First-principles data

When the reaction N-H* + PH2(tBu) → N-PH2* + isobutane (PH2(tBu) = (tert-butyl)phosphine) on non-crystalline Si3N4 with 4.3 surface NH2 and 4.3 surface NH per square nanometer (simulation cell cross-section 1.16 nm²) is calculated with r2SCAN+rVV10 (remark: not checked against measurements; its edge-sharing tetrahedra may be unusually reactive; one patch of a glass that a learned potential made; the slab has a lower form), the reaction energy from the separated reactants to the adsorbed products is -0.48 eV, the ΔE, separated reactants → separated products is -0.15 eV, the ΔE_rxn (separated reactants → separated products, surface annealed) is -0.31 eV and the product desorption energy is 0.33 eV. We ran rev-vdW-DF2 on CH2CC(C)CHCHC* → CH2CCCHCHC* + C* on Ni/Si-terminated NiSi(111) (remark: not checked against measurements; the surface itself rearranges) and found that its reaction energy at infinite separation of the adsorbed species is 0.15 eV. We ran r2SCAN+rVV10 on the reaction Ta-O + H2 → Ta-H + H-O of one molecule with one Ta-O bond in a-Ta2O5 (scission of a representative 2.05 Å bond, with 6 O around the attacked tantalum and 3 Ta around the leaving oxygen, whose other bonds lie 108° and 124° from it) (remark: this method missed its lab check on reaction energies; a learned potential made the glass; the search is unsure in glasses with a metal; reducing the cations instead may be far more favourable; the attacked bond doesn't fully break) and found that its reaction energy relative to the gas-phase molecule and the pristine glass (negative = exothermic) is 1.33 eV. When the reaction In(CH3)3(g) + H* → In(CH3)2* + CH4(g) (exchange with a surface group; the molecule's C atom bonds to the surface group's H atom, and the rest of the molecule stays on the surface) at a surface Ga atom on H-terminated GaN(0001) (θ(H) = 3/4, in-plane cell area 1.05 nm²) is calculated with r2SCAN+rVV10 (remark: not checked against measurements; other bonds change too; the product isn't quite the equation's), the energy of reaction between isolated reactants and isolated products is -0.10 eV, the energy of the adsorbed products relative to the separated reactants, before desorption is -0.27 eV and the E_des of the gaseous product is 0.17 eV. When the reaction Si2H6* + Br* → SiH3SiH2* + HBr* on Si-terminated ZrSi2(021) (axes c < a < b) is calculated with rev-vdW-DF2 (remark: not checked against measurements; a pose with a barely broken bond is lower), the reaction energy at infinite separation of the adsorbed species is 0.63 eV. When the reaction MoCl5 → MoCl4* + Cl* at a full inhibitor layer of butanethiol (bound by BuSH → C4H9* + S* + ½ H2; 2.7 per nm²), less one molecule per cell, on clean W(110) (simulation cell cross-section 1.48 nm²) is calculated with rev-vdW-DF2//r2SCAN+rVV10 (remark: not checked against measurements), the reaction energy from the separated reactants to the adsorbed products is -5.29 eV. We ran rev-vdW-DF2 on the reaction AlH(CH3)2* → AlH(CH3)* + CH3* on Al/Sc-terminated Al3Sc(111) precovered with 16.4 Al per nm² (1.16 nm² cell) (remark: this method puts whole depositions too far uphill; the surface itself rearranges; the layer rearranges into a lower form than its reference; an adsorbed state may be short-lived) and found that its reaction energy at infinite separation of the adsorbed species is -0.23 eV. When the reaction Mo(MeCp)(CO)2(NO) → Mo(MeCp)(CO)2* + NO* (Mo(MeCp)(CO)2(NO) = dicarbonyl(methylcyclopentadienyl)(nitrosyl)molybdenum) on clean Cu(111) (simulation cell cross-section 0.88 nm²) is calculated with rev-vdW-DF2//r2SCAN+rVV10 (remark: not checked against measurements; a structure isn't fully relaxed), the reaction energy from the separated reactants to the adsorbed products is -0.70 eV. When the reaction CCC* → C2* + C* on Ru(0001) is calculated with r2SCAN+rVV10//rev-vdW-DF2 (remark: not checked against measurements), the reaction energy at infinite separation of the adsorbed species is -0.40 eV. We ran r2SCAN+rVV10//rev-vdW-DF2 on the reaction CCC* → C2* + C* on Si-terminated TiSi(210) (axes b < c < a) (remark: not checked against measurements; the surface itself rearranges) and found that its reaction energy at infinite separation of the adsorbed species is 0.84 eV. We ran optB88-vdW//rev-vdW-DF2 on the elementary step Ta(CH3)3Cl2* + AlI2* → Ta(CH3)3Cl* + AlClI2* on Al-terminated Al3Ta(110) (remark: this method puts whole depositions too far uphill; an adsorbed state has a lower form, perhaps behind a barrier) and found that its reaction energy at infinite separation of the adsorbed species is -2.05 eV. We ran rev-vdW-DF2 on the reaction SiOCH3* → CH3O* + Si* on Si-terminated HfSi(210) (axes b < c < a) (remark: not checked against measurements) and found that its reaction energy at infinite separation of the adsorbed species is -0.24 eV. When the reaction O-H* + Hf(NMe2)4 → O-Hf(NMe2)3* + HNMe2 (Hf(NMe2)4 = tetrakis(dimethylamido)hafnium) at a full inhibitor layer of dichlorodimethylsilane (bound by SiMe2Cl2 + H* → SiC2H6Cl* + HCl; 2.8 per nm²) on amorphous SiO2 with 4.1 OH per nm² (1.45 nm² cell) is calculated with HSE06-D3(BJ)//r2SCAN+rVV10 (remark: not checked against measurements; one patch of a glass that a learned potential made; the slab has a lower form), the reaction energy from the separated reactants to the adsorbed products is -1.22 eV and the ΔE, separated reactants → separated products is -0.96 eV. When the reaction Ti(N(CH3)2)2Cl2* + AlCl3* → Ti(N(CH3)2)2Cl* + AlCl4* on Al-terminated Al3Ti(110) is calculated with rev-vdW-DF2 (remark: this method puts whole depositions too far uphill), the reaction energy at infinite separation of the adsorbed species is 0.48 eV. When the reaction Nb(CH3)3Cl2* + H* → Nb(CH3)3Cl* + HCl* on Si-terminated NbSi2(10-12) is calculated with optB88-vdW//rev-vdW-DF2 (remark: this method puts whole depositions too far uphill), the reaction energy at infinite separation of the adsorbed species is 1.16 eV. We ran RPBE//rev-vdW-DF2 on the reaction CH2NC* → CHNC* + H* on Co(0001) (remark: not checked against measurements) and found that its reaction energy at infinite separation of the adsorbed species is 0.32 eV. When the reaction MoCl5 → MoCl4* + Cl* on bare amorphous HfO2 (1.19 nm² cell) is calculated with rev-vdW-DF2//r2SCAN+rVV10 (remark: not checked against measurements; one patch of a glass that a learned potential made), the reaction energy from the separated reactants to the adsorbed products, with the surface annealed is -3.30 eV. We ran optB88-vdW//rev-vdW-DF2 on the reaction Al(EtCp)Cl* → Al(EtCp)* + Cl* on Al/Ni-terminated NiAl(110) (remark: this method puts whole depositions too far uphill) and found that its reaction energy at infinite separation of the adsorbed species is 0.13 eV. When the reaction CH3CH2CH2CH3* → CH3CH2CH2CH2* + H* on Mo(110) is calculated with r2SCAN+rVV10//rev-vdW-DF2 (remark: not checked against measurements), the reaction energy at infinite separation of the adsorbed species is -0.90 eV. We ran RPBE//r2SCAN+rVV10 on the reaction Si (adatom) + Ga (top layer) → Si (top layer) + Ga (adatom) (an adatom's exchange into the top layer) on clean GaN(11-20) (1.14 nm² cell) (remark: not checked against measurements) and found that its reaction energy is -2.08 eV. When the reaction Hf(NEtMe)4 → Hf(NEtMe)3* + NEtMe* (with further changes of bonds; Hf(NEtMe)4 = tetrakis(ethylmethylamido)hafnium) on hydroxylated monoclinic ZrO2(-111), with 4.5 bridging OH per nm² (1.33 nm² cell) is calculated with ωB97M-V//r2SCAN+rVV10 (remark: not checked against measurements; other bonds change too), the reaction energy from the separated reactants to the adsorbed products, with the surface annealed is -4.85 eV. We ran rev-vdW-DF2 on the formation of SiI2* and an adsorbed chlorine atom from SiClI2* on silicon-terminated C49-type TiSi2(021) (Miller indices for a < c < b) (remark: not checked against measurements; the surface itself rearranges; an adsorbate has partly split) and found that its reaction energy at infinite separation of the adsorbed species is -0.44 eV. We ran optB88-vdW//rev-vdW-DF2 on the reaction cyclo[C(CH2CH3)CH2CH2CHCH]* → EtCpH* + H* on Ir(211) (EtCpH: 1-ethylcyclopentadiene) (remark: not checked against measurements) and found that its reaction energy at infinite separation of the adsorbed species is -0.69 eV. When TiF2(ads) → TiF(ads) + F(ads) on TiN(100) with mixed N/Ti termination is calculated with optB88-vdW//rev-vdW-DF2 (remark: this method puts whole depositions too far uphill), the reaction energy at infinite separation of the adsorbed species is 1.51 eV. When the surface reaction SiN(CH3)2* + H* → HN(CH3)2* + Si* on the Si-terminated tetragonal WSi2(112) surface is calculated with r2SCAN+rVV10//rev-vdW-DF2 (remark: not checked against measurements), the reaction energy at infinite separation of the adsorbed species is 0.01 eV. We ran r2SCAN+rVV10//rev-vdW-DF2 on the reaction CH2NH* → CH2* + NH* on Pt(111) (remark: not checked against measurements) and found that its reaction energy at infinite separation of the adsorbed species is -0.02 eV. When the etch step (*O)(*Si)(*SiH)SiH + H(g) → (*Si)(*SiH)SiH2 + *O• (H• breaking the Si-O back bond, from the Si side; O inserted in one of its back bonds) on dimerized Si(100)-(2×1) with one terminal Si-H bond per dimer atom (supercell cross-section 1.18 nm²) is calculated with HSE06-D3(BJ)//r2SCAN+rVV10 (remark: not checked against measurements; other bonds change too), the product energy relative to the separated reactants is -0.21 eV. When the reaction Mo((CH3)3CNH)((CH3)3CN)(NH3)* → Mo((CH3)3CN)(NH3)* + (CH3)3CNH* on Mo/N-terminated β-Mo2N(001) is calculated with optB88-vdW//rev-vdW-DF2 (remark: this method puts whole depositions too far uphill; the program warned about an electronic state), the reaction energy at infinite separation of the adsorbed species is 0.74 eV. When surface decomposition of MoOI3* to MoOI2* + I* on the Si termination of tetragonal-phase MoSi2(112) is calculated with optB88-vdW//rev-vdW-DF2 (remark: this method puts whole depositions too far uphill), the reaction energy at infinite separation of the adsorbed species is -0.46 eV. We ran RPBE//rev-vdW-DF2 on the formation of iPr-amd* and SiCl* from SiClN(C(CH3)(NCH(CH3)2))(CH(CH3)2)* on the NiSi2(111) surface terminated by Si atoms (iPr-amd: N,N'-diisopropylacetamidinate) (remark: not checked against measurements) and found that its reaction energy at infinite separation of the adsorbed species is -0.09 eV. We ran r2SCAN+rVV10//rev-vdW-DF2 on the surface reaction CHNH_ads → CNH_ads + H_ads on single-crystal Ni(111) (remark: not checked against measurements) and found that its reaction energy at infinite separation of the adsorbed species is 0.00 eV. When cyclo[CH(O)CH2CH2CHCHCH2CH2CH]* + * → cyclo[CCH2CH2CH(O)CHCH2CH2CH]* + H* over Rh(211) is calculated with rev-vdW-DF2 (remark: not checked against measurements), the reaction energy at infinite separation of the adsorbed species is -0.24 eV.